{"compound": "antipolar Pbca ZrO2 (011) slab in vacuum (8 cation layers)", "system": "indexed on a 10.1 × 5.3 × 5.1 Å cell, with 3 H2O taken up on each face per 74 Å² cell", "method": "r²SCAN+rVV10", "remark": "not checked against measurements; sensitive to the arrangement of H", "CN_eff (cation layer 7 from the higher-E_vac side)": 6.9, "CN_eff (cation layer 8 from the higher-E_vac side)": 5.7}